First-principles data

Within r²SCAN+rVV10, the (120) face of gallium selenide (GaSe) in Pbca, orthorhombic is found to have a surface energy of 0.52 J/m².

BOTi3 (011) in Pnma, orthorhombic was studied in r2SCAN, where its surface energy equals 2.56 J/m².

Mg2S8Sc3Ti (02-21) in R-3m, rhombohedral was studied in r2SCAN (remark: may be polar), where its surface energy equals 0.74 J/m².

Within r2SCAN, Co6PdRh (211) in Fm-3m, cubic is found to have a surface energy of 2.35 J/m².

CuIr7Th4 (0001) in R-3m, rhombohedral was studied in r2SCAN, where its surface energy equals 1.83 J/m².

Within r2SCAN, Ge5O16Si3 (11-2) in C2, monoclinic is found to have a surface energy of 1.30 J/m².

The (110) face of strontium telluride (SrTe) in I-43m, cubic was studied in r²SCAN+rVV10, where its surface energy equals 0.48 J/m².

The (114) surface of InSn3Sb in Imma was studied in r²SCAN+rVV10, where its surface energy equals 0.63 J/m².

Within r2SCAN, Cr5Ga6Pd (123) in Immm, orthorhombic is found to have a surface energy of 1.07 J/m².

As2MgO6 (10-11) in P-31m, trigonal was studied in r²SCAN+rVV10, where its surface energy equals 1.25 J/m².

Within r2SCAN, Co4Ge6Mn3 (001) in Cmm2, orthorhombic is found to have a surface energy of 1.27 J/m².

The (001) surface of Cd3Cr9AsS15 in Pm was studied in r2SCAN, where its surface energy equals 0.78 J/m².

Within r2SCAN, CoFe7Rh6 (110) in P4/mmm, tetragonal is found to have a surface energy of 2.15 J/m².

CoMnTi2 (111) in Fm-3m, cubic was studied in r2SCAN, where its surface energy equals 2.29 J/m².

Ni8Sn (110) in I4/mmm, tetragonal was studied in PBEsol, where its surface energy equals 2.06 J/m².

The (111) surface of PCl5 in P4/nmm was studied in r²SCAN+rVV10, where its surface energy equals 0.17 J/m².